Q: What does optB88-vdW//rev-vdW-DF2 give for scission of surface-bound CH3OH into surface-bound CH3 and OH on the Si/Ti termination of Ti5Si3(0001) (remark: the same calculation in rev-vdW-DF2 missed its lab check; the program warned about an electronic state)?
A: The activation barrier from the adsorbed reactant is 0.69 eV and the energy of the transition state relative to the gas-phase reactant is -0.41 eV.

Q: What does harmonic transition-state theory on RPBE//rev-vdW-DF2 give for WF6* → WF5* + F* on tetragonal WSi2(112), Si-terminated, 3.2 N(CH3)2 nm⁻² precoverage (surface cell area 1.24 nm²) (remark: may be too fast, as any rise to the separated fragments isn't counted; the reactant is unbound in this method, so this means little)?
A: The log10 of the forward rate constant in s⁻¹ (200 °C) is 6.2, the log10 of the forward rate constant in s⁻¹ (300 °C) is 7.2 and the log10 of the forward rate constant in s⁻¹ (400 °C) is 8.0.

Task: estimate the HSE06 (partly with r2SCAN force constants) + T-matrix and Boltzmann transport result for Ir(Zn) in ZnInGaO4 (indium gallium zinc oxide) (space group R3m, No. 160) (ordered approximant, 1e20 defects/cc, each with charge +3, excl. free-carrier scattering, directional avg.) (remark: the same calculation in r2SCAN missed its lab check on dopants that give free carriers; the defect's scattering is probably a little low; the real, disordered material conducts heat much less well).
Answer: lattice thermal conductivity at 300 K (with only the defect's force-constant change) 17.9 W/(m K)

Task: estimate the HSE06 result for a V_N–H complex near the HfO2/GaN(0001) interface (depth 1.5 Å in the GaN, Ga-polar (0001) face against HfO2, interface 1) (remark: one site in one model; the passivant doesn't stay bonded at the defect; its depth differs with its charge).
Answer: net spin moment (charge state +3) 1 μB, length of the H atom's shortest bond, to O (charge state +3) 1.000 Å, intrinsic atomic orbital (IAO) charge of the H atom (charge state +3) 0.38 e and largest Hirshfeld spin of one atom, on Ga (charge state +3) 0.38 μB

Q: What does r2SCAN with semicore states give for a Zn atom (bonded to 4 O at 1.90 to 2.00 Å) in a-InGaZnO (In:Ga:Zn = 1:1:4) (melt-quench model no. 5, without defects) (remark: such values missed their lab check; a learned potential made the glass; the sign means little, as η is near 1)?
A: The quadrupole coupling C_Q of ⁶⁷Zn is -18.1 MHz.

Task: estimate the rev-vdW-DF2 result for an ordered monolayer of the thiol C12H26S (R-SH → RS* + ½ H2, R = dodecyl) on (111) face of bare aluminum (packing density 4.15 molecules/nm², 2 per supercell) (remark: this kind of calculation missed its lab check).
Answer: monolayer thickness (from the uncoated surface's top atom to the molecules', not counting H) 13.6 Å

Q: What does HSE06-D3(BJ)//r2SCAN+rVV10 with a CCSD(T) cluster correction give for the etch step (*Ge)2(*SiH)Ge• + CH3Cl(g) → (*Ge)2(*SiH)GeCl + CH3(g) (the dangling bond taking Cl from CH3Cl) on H-terminated Si0.5Ge0.5(100)-(2×1) with one H per dimer atom (1.22 nm² surface cell) (remark: this method missed its lab check on barriers; one random arrangement of the alloy; semilocal DFT tends to lower or remove radicals' barriers)?
A: The activation barrier (from the adsorbed state) is 0.79 eV, the transition-state energy (relative to the separated reactants) is 0.52 eV, the reverse barrier (from the adsorbed products) is 0.64 eV and the overall barrier (largest rise from any state to a later one, desorption included) is 0.79 eV.

Q: What does rev-vdW-DF2//r2SCAN+rVV10 give for InMe3 adsorbed on bare amorphous Al2O3 (coverage 0.90 per nm², reacted: split into InC2H6 (on O) and CH3 (on Al), 1 In-C bond opened) (remark: not checked against measurements; one small patch, and a learned potential made the glass; other products may be lower)?
A: The reactive adsorption energy from the gas (negative if exothermic) is -2.13 eV.